Calculated properties

[MACE-MPA-0 (machine-learned potential)] TaNb2HfC3 in R3m: atomic volume = 12.9 A^3/atom
[PET-OMat-S (machine-learned potential)] rhombohedral SrTi₂B₂O₇ in #155, uniaxially strained by +3% along [112̄0]: atomic volume = 16.2 A^3/atom